Simulation summary

We ran r2SCAN meta-GGA on ZrMoO4 in P-1 and found that its ρ is 6.06 g/cm3, its energy above the convex hull of competing phases is 130 meV per atom and its cohesive energy (E_coh) is 6.58 eV/atom.
We ran r2SCAN+rVV10 on Ta2Bi2O in P-42_1m and found that its ρ is 11.51 g/cm3, its energy above the convex hull of competing phases is 113 meV per atom and its cohesive energy (E_coh) is 5.71 eV/atom.